1. β-Si₃N₄(0001) covered with NH₂ (6.0 nm⁻²) and NH (6.0 nm⁻²), loss peak (mostly the antisymmetric N-H stretch of weakly hydrogen-bonded NH2 bonded to Si) in the infrared difference spectrum (after less before, reacting groups only, field normal to the surface, 20 cm-1 line width) of the step N-H* + HfCl4 → N-HfCl3* + HCl, 1.5 nm² cell: r²SCAN+rVV10 (remark: not checked against measurements; the product may have lower forms) loss of infrared intensity per cell, expressed as that of a single line of equal height 15 km/mol
2. α-cristobalite SiO₂(101) with a single-silanol density of 4.9 nm⁻², loss peak (mostly the O-C stretch of CH3 bonded to O) in the infrared difference spectrum (after less before, reacting groups only, field normal to the surface, 20 cm-1 line width) of the step O-Hf(OMe)3* + H2S → O-Hf(OMe)2(SH)* + MeOH (earlier: Hf(OMe)4 monomer binds at O-H and loses OMe as MeOH), 1.6 nm² cell: r²SCAN+rVV10 (remark: not checked against measurements; the product may have lower forms) loss of infrared intensity per cell, expressed as that of a single line of equal height 93 km/mol
3. hydroxylated (-111) face of monoclinic-phase HfO₂ with singly coordinated OH at 2.3 nm⁻² and bridging OH at 2.3 nm⁻², loss peak (mostly the O-H stretch of OH bonded to Hf) in the infrared difference spectrum (after less before, reacting groups only, field normal to the surface, 20 cm-1 line width) of the step O-H* + InMe3 → O-InMe2* + CH4, 1.3 nm² cell: r²SCAN+rVV10 (remark: not checked against measurements; noisy force constants; the product may have lower forms) loss of infrared intensity per cell, expressed as that of a single line of equal height 13 km/mol
4. amorphous InGaZnO4 with 6.9 OH per nm², loss peak (mostly the N-H stretch of hydrogen-bonded NH bonded to C and Si) in the infrared difference spectrum (after less before, reacting groups only, field normal to the surface, 20 cm-1 line width) of the step O-SiH2(NHtBu)* + H2O → O-SiH2(OH)* + tBuNH2 (earlier: SiH2(NHtBu)2 binds at O-H and loses NHtBu as tBuNH2), 1.2 nm² cell: r²SCAN+rVV10 (remark: not checked against measurements; one small patch, and a learned potential made the glass; the product may have lower forms) loss of infrared intensity per cell, expressed as that of a single line of equal height 82 km/mol
5. MgO(111) hydroxylated to 13.1 bridging OH per nm², loss peak (mostly the O-H stretch of OH bonded to three Mg) in the infrared difference spectrum (after less before, reacting groups only, field normal to the surface, 20 cm-1 line width) of the step O-H* + Hf(NMe2)4 → O-Hf(NMe2)3* + HNMe2, 0.9 nm² cell: r²SCAN+rVV10 (remark: not checked against measurements; the product may have lower forms) loss of infrared intensity per cell, expressed as that of a single line of equal height 7.7 km/mol
6. bare (111)-oriented Ir, loss peak (mostly the symmetric B-F stretch of F bonded to B) in the infrared difference spectrum (after less before, reacting groups only, field normal to the surface, 20 cm-1 line width) of the step F* + BF2* → BF3 (earlier: BF3 dissociates at its bond to F), 1.0 nm² cell: r²SCAN+rVV10 (remark: not checked against measurements; the product may have lower forms) loss of infrared intensity per cell, expressed as that of a single line of equal height 170 km/mol
7. bare (0001)-oriented Ru, loss peak (mostly the umbrella of CH3 bonded to Ru and Si) in the infrared difference spectrum (after less before, reacting groups only, field normal to the surface, 20 cm-1 line width) of the step Cl* + SiMe3* → SiMe3Cl (earlier: SiMe3Cl dissociates at its bond to Cl), 1.0 nm² cell: r²SCAN+rVV10 (remark: not checked against measurements; the product may have lower forms) loss of infrared intensity per cell, expressed as that of a single line of equal height 2.4 km/mol
8. hydroxylated monoclinic ZrO₂(-111) slab carrying 4.5 bridging OH groups per square nanometer, loss peak (mostly the O-H stretch of hydrogen-bonded OH bonded to two Zr) in the infrared difference spectrum (after less before, reacting groups only, field normal to the surface, 20 cm-1 line width) of the step O-HfCl3* + H2O → O-HfCl2(OH)* + HCl (earlier: HfCl4 binds at O-H and loses Cl as HCl), 1.3 nm² cell: r²SCAN+rVV10 (remark: not checked against measurements; the product may have lower forms) loss of infrared intensity per cell, expressed as that of a single line of equal height 52 km/mol